First-principles data

Calculations on C9H5CrFO3 (P21/c) with r2SCAN+rVV10 yield a 3d orbital population per Cr atom (occupied states) of 5.3, an occupied Cr 3d band center relative to the valence band maximum of -1.32 eV, a 1s orbital population per H atom (occupied states) of 0.7, an occupied H 1s band center relative to the valence band maximum of -6.83 eV, a 2p orbital population per C atom (occupied states) of 2.6 and an occupied C 2p band center relative to the valence band maximum of -5.75 eV.

With r2SCAN+U, we obtain for VSb3(PO4)4 (Pm) a 3p orbital population per P atom (occupied states) of 1.1, an occupied P 3p band center relative to the valence band maximum of -6.41 eV, a 2p orbital population per O atom (occupied states) of 5.0 and an occupied O 2p band center relative to the valence band maximum of -4.30 eV.

With r2SCAN+U, we obtain for orthorhombic PuRb₂Cl₆ (Cmc2₁) a 4p orbital population per Rb atom (occupied states) of 6.0, an occupied Rb 4p band center relative to the valence band maximum of -9.02 eV, a 6d orbital population per Pu atom (occupied states) of 2.3, a 5f orbital population per Pu atom (occupied states) of 4.8, an occupied Pu 5f band center relative to the valence band maximum of -1.52 eV and a 3p orbital population per Cl atom (occupied states) of 5.4.

Calculations on tetragonal InMn₄Ti₅ (P4/mmm) with r2SCAN meta-GGA yield a 5p orbital population per In atom (occupied states) of 2.5 and an occupied In 5p band center relative to the Fermi level of -3.20 eV.

With r2SCAN meta-GGA, we obtain for stannite-type copper zinc silicon sulfide a 3d orbital population per Cu atom (occupied states) of 9.8, an occupied Cu 3d band center relative to the valence band maximum of -1.84 eV, a 3d orbital population per Zn atom (occupied states) of 10, an occupied Zn 3d band center relative to the valence band maximum of -7.50 eV, a 3p orbital population per Si atom (occupied states) of 2.2 and a 3p orbital population per S atom (occupied states) of 4.9.

Calculations on C15 Mg₂La (Fd3̄m) with r2SCAN meta-GGA yield a 5d orbital population per La atom (occupied states) of 2.8, an occupied La 5d band center relative to the Fermi level of -1.13 eV, a 4f orbital population per La atom (occupied states) of 0.1 and an occupied La 4f band center relative to the Fermi level of -0.64 eV.

With r2SCAN meta-GGA, we obtain for tetragonal RuCrVNb (P4mm) a 4d orbital population per Nb atom (occupied states) of 4.2, an occupied Nb 4d band center relative to the Fermi level of -2.91 eV, a 3d orbital population per V atom (occupied states) of 3.8, an occupied V 3d band center relative to the Fermi level of -2.28 eV, a 3d orbital population per Cr atom (occupied states) of 5.2 and an occupied Cr 3d band center relative to the Fermi level of -1.90 eV.

With r2SCAN meta-GGA, we obtain for hexagonal SnGaBa (P6₃/mmc) a 5p orbital population per Ba atom (occupied states) of 6.0, an occupied Ba 5p band center relative to the Fermi level of -13.90 eV, a 4s orbital population per Ga atom (occupied states) of 1.3, an occupied Ga 4s band center relative to the Fermi level of -6.37 eV, a 4p orbital population per Ga atom (occupied states) of 2.5 and an occupied Ga 4p band center relative to the Fermi level of -2.64 eV.

Calculations on hexagonal GaAuHf (P6̄m2) with r2SCAN meta-GGA yield a 5d orbital population per Hf atom (occupied states) of 3.0, an occupied Hf 5d band center relative to the Fermi level of -2.85 eV, a 5d orbital population per Au atom (occupied states) of 9.4, an occupied Au 5d band center relative to the Fermi level of -5.88 eV, a 4s orbital population per Ga atom (occupied states) of 1.2 and an occupied Ga 4s band center relative to the Fermi level of -7.48 eV.

Calculations on orthorhombic In₄PtRhBa₂ (Amm2) with r2SCAN meta-GGA yield a 5s orbital population per In atom (occupied states) of 1.3, an occupied In 5s band center relative to the Fermi level of -5.56 eV, a 5p orbital population per In atom (occupied states) of 2.3 and an occupied In 5p band center relative to the Fermi level of -2.60 eV.

Calculations on orthorhombic Na₂KBO₃ (Pmmn) with r2SCAN meta-GGA yield a 3p orbital population per K atom (occupied states) of 6.0, an occupied K 3p band center relative to the valence band maximum of -13.06 eV, a 2p orbital population per B atom (occupied states) of 1.1, an occupied B 2p band center relative to the valence band maximum of -4.04 eV, a 2p orbital population per O atom (occupied states) of 5.1 and an occupied O 2p band center relative to the valence band maximum of -2.37 eV.

With r2SCAN meta-GGA, we obtain for monoclinic GaY₆S₅ (C2/m) a 4d orbital population per Y atom (occupied states) of 2.1, a 4s orbital population per Ga atom (occupied states) of 1.2, an occupied Ga 4s band center relative to the Fermi level of -6.36 eV, a 4p orbital population per Ga atom (occupied states) of 2.5, an occupied Ga 4p band center relative to the Fermi level of -1.41 eV and a 3p orbital population per S atom (occupied states) of 4.7.

Calculations on orthorhombic OsK₃H₇ (Fmm2) with r2SCAN meta-GGA yield a 3p orbital population per K atom (occupied states) of 6.0, an occupied K 3p band center relative to the valence band maximum of -14.00 eV, a 5d orbital population per Os atom (occupied states) of 7.3, an occupied Os 5d band center relative to the valence band maximum of -1.77 eV, a 1s orbital population per H atom (occupied states) of 1.3 and an occupied H 1s band center relative to the valence band maximum of -3.17 eV.

Calculations on tetragonal BiAlPd₂Hf₂ (I4̄2d) with r2SCAN meta-GGA yield a 5d orbital population per Hf atom (occupied states) of 2.9, an occupied Hf 5d band center relative to the valence band maximum of -2.28 eV, a 4d orbital population per Pd atom (occupied states) of 9.1, an occupied Pd 4d band center relative to the valence band maximum of -4.14 eV, a 3p orbital population per Al atom (occupied states) of 2.5 and an occupied Al 3p band center relative to the valence band maximum of -2.07 eV.

Calculations on tetragonal Al₂AuMn (P4/mmm) with r2SCAN meta-GGA yield a 3d orbital population per Mn atom (occupied states) of 5.8, an occupied Mn 3d band center relative to the Fermi level of -2.58 eV, a 5d orbital population per Au atom (occupied states) of 9.6, an occupied Au 5d band center relative to the Fermi level of -5.92 eV, a 3p orbital population per Al atom (occupied states) of 2.4 and an occupied Al 3p band center relative to the Fermi level of -4.35 eV.

Calculations on K2IrCuH6 (P-3m1) with r2SCAN meta-GGA yield a 1s orbital population per H atom (occupied states) of 1.3 and an occupied H 1s band center relative to the valence band maximum of -4.19 eV.

With r2SCAN meta-GGA, we obtain for monoclinic Nb₁₃KO₃₃ (C2/m) a 3p orbital population per K atom (occupied states) of 6.0, an occupied K 3p band center relative to the valence band maximum of -11.72 eV, a 4d orbital population per Nb atom (occupied states) of 2.5, an occupied Nb 4d band center relative to the valence band maximum of -3.87 eV, a 2p orbital population per O atom (occupied states) of 4.8 and an occupied O 2p band center relative to the valence band maximum of -2.59 eV.

With r2SCAN meta-GGA, we obtain for La3Co4Sn13 (Pm-3n) a 5d orbital population per La atom (occupied states) of 2.4, an occupied La 5d band center relative to the Fermi level of -2.93 eV, a 4f orbital population per La atom (occupied states) of 0.2, an occupied La 4f band center relative to the Fermi level of -1.56 eV, a 3d orbital population per Co atom (occupied states) of 8.0 and an occupied Co 3d band center relative to the Fermi level of -1.57 eV.

Calculations on tetragonal RhFeGe (P4/nmm) with r2SCAN meta-GGA yield a 3d orbital population per Fe atom (occupied states) of 6.7, an occupied Fe 3d band center relative to the Fermi level of -3.16 eV, a 4d orbital population per Rh atom (occupied states) of 8.4, an occupied Rh 4d band center relative to the Fermi level of -2.92 eV, a 4s orbital population per Ge atom (occupied states) of 1.4 and an occupied Ge 4s band center relative to the Fermi level of -10.02 eV.

Calculations on orthorhombic Sn₂Nb₄C (Pbam) with r2SCAN meta-GGA yield a 4d orbital population per Nb atom (occupied states) of 4.2, an occupied Nb 4d band center relative to the Fermi level of -2.45 eV, a 5s orbital population per Sn atom (occupied states) of 1.3, an occupied Sn 5s band center relative to the Fermi level of -8.24 eV, a 5p orbital population per Sn atom (occupied states) of 2.7 and an occupied Sn 5p band center relative to the Fermi level of -3.28 eV.

Calculations on tetragonal CoVTi₂ (P4/mmm) with r2SCAN meta-GGA yield a 3d orbital population per Ti atom (occupied states) of 3.0, an occupied Ti 3d band center relative to the Fermi level of -1.88 eV, a 3d orbital population per V atom (occupied states) of 3.9, an occupied V 3d band center relative to the Fermi level of -1.66 eV, a 3d orbital population per Co atom (occupied states) of 7.8 and an occupied Co 3d band center relative to the Fermi level of -2.51 eV.

Calculations on rhombohedral AuMgSr₂ (R3m) with r2SCAN meta-GGA yield a 5d orbital population per Au atom (occupied states) of 9.9 and an occupied Au 5d band center relative to the Fermi level of -4.89 eV.

With r2SCAN+rVV10, we obtain for rhombohedral AgTl₂I₃ (R3̄) a 6s orbital population per Tl atom (occupied states) of 1.9, an occupied Tl 6s band center relative to the valence band maximum of -4.07 eV, a 6p orbital population per Tl atom (occupied states) of 1.0, a 4d orbital population per Ag atom (occupied states) of 9.9, an occupied Ag 4d band center relative to the valence band maximum of -2.84 eV and a 5p orbital population per I atom (occupied states) of 5.3.

Calculations on tetragonal Sn₄Mg₃CaBa₂ (P4̄m2) with r2SCAN meta-GGA yield a 5p orbital population per Ba atom (occupied states) of 6.0, an occupied Ba 5p band center relative to the Fermi level of -13.80 eV, a 5s orbital population per Sn atom (occupied states) of 1.7, an occupied Sn 5s band center relative to the Fermi level of -6.87 eV, a 5p orbital population per Sn atom (occupied states) of 4.0 and an occupied Sn 5p band center relative to the Fermi level of -1.52 eV.

With r2SCAN meta-GGA, we obtain for triclinic Au₃Ag₅S₄ (P1) a 4d orbital population per Ag atom (occupied states) of 9.8, an occupied Ag 4d band center relative to the valence band maximum of -3.80 eV, a 5d orbital population per Au atom (occupied states) of 9.5, an occupied Au 5d band center relative to the valence band maximum of -3.82 eV, a 3p orbital population per S atom (occupied states) of 4.8 and an occupied S 3p band center relative to the valence band maximum of -3.61 eV.

Calculations on orthorhombic CoGdC₂ (Amm2) with r2SCAN meta-GGA yield a 2p orbital population per C atom (occupied states) of 3.2 and an occupied C 2p band center relative to the Fermi level of -5.08 eV.

With r2SCAN meta-GGA, we obtain for orthorhombic Co₆MgAs₂P₂ (Amm2) a 3d orbital population per Co atom (occupied states) of 8.0, an occupied Co 3d band center relative to the Fermi level of -2.09 eV, a 4s orbital population per As atom (occupied states) of 1.6, an occupied As 4s band center relative to the Fermi level of -12.31 eV, a 4p orbital population per As atom (occupied states) of 3.9 and an occupied As 4p band center relative to the Fermi level of -4.81 eV.

Calculations on tetragonal ZnIr₂Zr (P4/mmm) with r2SCAN meta-GGA yield a 4d orbital population per Zr atom (occupied states) of 3.0, an occupied Zr 4d band center relative to the Fermi level of -3.49 eV, a 5d orbital population per Ir atom (occupied states) of 8.2, an occupied Ir 5d band center relative to the Fermi level of -3.08 eV, a 3d orbital population per Zn atom (occupied states) of 10 and an occupied Zn 3d band center relative to the Fermi level of -7.45 eV.

With r2SCAN meta-GGA, we obtain for monoclinic Y₆CSe₅ (C2/m) a 4d orbital population per Y atom (occupied states) of 2.1, a 2p orbital population per C atom (occupied states) of 3.4, an occupied C 2p band center relative to the Fermi level of -2.73 eV, a 4p orbital population per Se atom (occupied states) of 4.6 and an occupied Se 4p band center relative to the Fermi level of -4.91 eV.

Calculations on tetragonal CaTlRbF₄ (I4mm) with r2SCAN meta-GGA yield a 2p orbital population per F atom (occupied states) of 5.8 and an occupied F 2p band center relative to the valence band maximum of -1.80 eV.

With r2SCAN meta-GGA, we obtain for orthorhombic CuHf₄N₂ (Cmcm) a 5d orbital population per Hf atom (occupied states) of 2.8, an occupied Hf 5d band center relative to the Fermi level of -2.67 eV, a 3d orbital population per Cu atom (occupied states) of 9.6, an occupied Cu 3d band center relative to the Fermi level of -3.76 eV, a 2p orbital population per N atom (occupied states) of 4.1 and an occupied N 2p band center relative to the Fermi level of -5.24 eV.

With r2SCAN meta-GGA, we obtain for Sr2Pt3Al4Ge (P-4m2) a 5d orbital population per Pt atom (occupied states) of 9.2, an occupied Pt 5d band center relative to the Fermi level of -3.69 eV, a 3p orbital population per Al atom (occupied states) of 2.2, an occupied Al 3p band center relative to the Fermi level of -3.36 eV, a 4s orbital population per Ge atom (occupied states) of 1.4 and an occupied Ge 4s band center relative to the Fermi level of -8.67 eV.